{"compound": "Er2Si2O7", "space_group": "C2/m", "method": "r²SCAN", "rms displacement along one axis at 298 K (Er) [Å]": 0.066, "rms displacement along one axis at 298 K (Si) [Å]": 0.063, "rms displacement along one axis at 298 K (O) [Å]": 0.088}